dimerized Si(100)-(2×1), θ(H) = 1 ML, one H on every dimer atom, reaction Si-H* + Hf(NEtMe)4 → Si-NEtMe* + HfH(NEtMe)3 (ligand's swap with surface hydrogen), 1.18 nm² supercell by rev-vdW-DF2//r2SCAN+rVV10 (remark: not checked against measurements) -> E_ads of the unreacted molecule (negative = bound) -0.81 eV, overall reaction energy, from separated reactants to separated products 0.40 eV, ΔE_rxn from the separated reactants to the adsorbed products, prior to desorption -0.37 eV, ΔE_des of the gaseous product 0.76 eV
α-cristobalite SiO2(101) surface with a single-silanol density of 4.9 nm⁻², reaction O-H* + Cu(acac)2 → O-Cu(acac)* + Hacac (first ligand exchange), 1.63 nm² supercell by RPBE//r2SCAN+rVV10 (remark: not checked against measurements) -> E_ads of the unreacted molecule (negative = bound) 0.15 eV, overall reaction energy, from separated reactants to separated products 0.60 eV, reaction energy ΔE, separated reactants → separated products, at the most favorable site found 0.57 eV, ΔE_rxn from the separated reactants to the adsorbed products, prior to desorption 0.69 eV, ΔE_des of the gaseous product -0.10 eV